Simulation summary

compound	symmetry	case	functional	result	experiment
(0001)-oriented Ti2NF2 surface	P-3m1, trigonal	-	r²SCAN	specific surface energy 0.04 J/m^2	-
Pb12Ti11TcO35F	P1, triclinic	-	r²SCAN	ρ 7.62 g cm⁻³; decomposition energy (negative if stable) 21 meV atom⁻¹; E_coh per atom 5.66 eV per atom	-
PbF3	P21/m, monoclinic	-	HSE06+D3	calculated minimum vertical gap between the valence and conduction bands 3.53 eV; calculated band gap including spin-orbit coupling 3.37 eV; ρ 7.76 g cm⁻³; decomposition energy (negative if stable) 12 meV atom⁻¹	-
CaSn2Te3	P-3m1	temperature: 300, doping: 20	r2SCAN's bands with HSE06's correction to the gap (without spin-orbit coupling)	calculated band gap of the band structure used (negative for band overlap) 0.96 eV	-
MnCo5Pt4	C2/m	(310) surface	r²SCAN	vacuum work function 4.68 eV	-
KMnS2	P-1, triclinic	-	r²SCAN	ΔEf -1.19 eV per atom	-
CsHf2Ir8Sb2	P4/mmm	-	r²SCAN	calculated energy band gap 0.00 eV	-
SrMgGe	Pnma, orthorhombic	-	r²SCAN	shear modulus μ 35 GPa; Young's modulus (Y) 82 GPa	-
(0001)-oriented Cu3PO4 surface	P-3m1, trigonal	-	r2SCAN+rVV10	electron affinity at the semilocal level 4.35 eV; E_vac − E_VBM (semilocal DFT) 4.99 eV	-
Y2CoOs3Si4	P-4m2, tetragonal	-	r²SCAN	V/N 16.2 Å³/atom	-
Ac2GaAlO6	P4/mmm, tetragonal	-	HSE06	calculated minimum vertical gap between the valence and conduction bands 5.56 eV	-
high-pressure clinoenstatite (MgSiO3)	-	-	r²SCAN	K0 121 GPa	bulk modulus 104 GPa (clinoenstatite HP-C2/c, high-pressure phase)